HSE06 on r²SCAN geometries run on a-InGaZnO4 at a low density of 4.75 g/cm³, O atom (bonded to 2 In, 1 Ga and 1 Zn; 3.53 Å from the defect) at an O vacancy (charge 0; the missing O was bonded to 3 In and 1 Ga; nearest metals In at 1.6 Å, In at 2.2 Å, In at 2.5 Å, Ga at 2.6 Å and Zn at 3.4 Å) (remark: such values missed their lab check; a learned potential made the glass) finished: nuclear quadrupole coupling constant C_Q of ¹⁷O = -1.89 MHz
r²SCAN with semicore states run on amorphous multicomponent oxide with In, Ga and Zn cations in a mole ratio of 1:3:6, O atom (bonded to 1 Ga and 4 Zn at 1.84 to 2.49 Å), defect-free, quenched sample 2 (remark: such values missed their lab check; a learned potential made the glass; the sign means little, as η is near 1) finished: nuclear quadrupole coupling constant C_Q of ¹⁷O = 2.67 MHz